{"formula": "Hf2AgZn2", "sg": "P4/mbm, #127", "case": "neutral V_Hf center, pure-element reservoirs, 30-atom supercell", "xc": "PET-OMAD-S (machine-learned potential)", "E_f [eV]": 2.59}
{"formula": "SnGe13", "sg": "Imm2, #44", "case": "neutral Sn_Ge center (site 6 of 7), in the germanium-rich limit, using a cell of 28 atoms", "xc": "DFT (PBEsol)", "E_f [eV]": 0.00}
{"formula": "BaScCuTe3", "sg": "P21/m", "xc": "hybrid DFT (HSE06)", "theoretical lowest direct band-gap energy E_dir [eV]": 0.893}
{"formula": "Mn2FePt2Ni7", "sg": "Cmmm", "case": "neutral Ni vacancy (next to 2 Fe, 2 Mn and 8 Ni), 24-atom cell", "xc": "hybrid DFT (HSE06)", "DOS within ~0.4 eV of E_F [states/eV per atom]": 0.276, "spin polarization near the Fermi level [%]": -19.44, "net spin magnetic moment per cell [μ_B]": 35.01, "largest local magnetic moment (spin contribution) [μ_B]": 4.112}
{"formula": "α-BiFeO3", "case": "Be_Bi center, 1 out of 8", "xc": "DFT (PBEsol)", "energy of substitution [eV]": -0.52}
{"formula": "Ti2MoAu", "sg": "Fm-3m", "xc": "EAM (force field)", "arithmetic mean of the Voigt and Reuss shear moduli [GPa]": 35.85, "Hill-averaged Young's modulus [GPa]": 99.45, "elastic tensor component C11 [GPa]": 162.6, "elastic tensor component C12 [GPa]": 138.6, "elastic tensor component C44 [GPa]": 71.64, "Poisson's ratio ν_H in the Hill approximation": 0.387}
{"formula": "Ba2Au4AgSi3", "sg": "P-4m2", "xc": "r2SCAN+SOC", "DOS within ~0.4 eV of E_F [states/eV per atom]": 0.387}
{"formula": "InAl3As3Sb", "sg": "P3m1", "case": "(11-20) surface, 8.3 Å film", "xc": "hybrid DFT (HSE06)", "EA [eV]": 3.56}
{"formula": "ScPtCu", "sg": "I4mm", "case": "(100) surface, 6.7 Å film", "xc": "MVS", "work function φ [eV]": 3.56}
{"formula": "(100)-oriented Pt2Ni5 surface", "sg": "C2/m, #12", "case": "11.9 Å thin film", "xc": "DFT (r2SCAN)", "work function φ [eV]": 4.84}
{"formula": "RbKS", "sg": "Pnma", "case": "Cs substituting for Rb, 1 in 8", "xc": "DFT (PBEsol)", "theoretical largest gap near E_F [eV]": 2.302, "theoretical energy gap between occupied and unoccupied states [eV]": 2.302}
{"formula": "Sc3IrO6", "sg": "R-3, #148", "case": "neutral V_Ir center (site 1 of 2), cell size N_atoms = 40", "xc": "DFT (PBEsol)", "largest local magnetic moment (spin contribution) [μ_B]": 0.543}
{"formula": "Zr3Ti2N5", "sg": "Immm", "case": "(010) surface, 8.9 Å film", "xc": "hybrid DFT (HSE06)", "DOS within ~0.2 eV of E_F [states/eV per atom]": 0.431}
{"formula": "AgZnAlSe3", "sg": "P1, #1", "xc": "DFT (r2SCAN)", "incompressibility [GPa]": 60}
{"formula": "(110)-oriented L21 MnCo2Al surface", "case": "6.0 Å thin film", "xc": "PBEsol+DMFT", "largest screened d-shell local moment in the paramagnetic phase [μ_B]": 3.481, "largest unscreened (instantaneous) d-shell local moment [μ_B]": 3.651}
{"formula": "(110)-oriented V4Cr5 surface", "sg": "I4/mmm, #139", "case": "18.3 Å thin film", "xc": "DFT (r2SCAN)", "theoretical E_g [eV]": 0.00}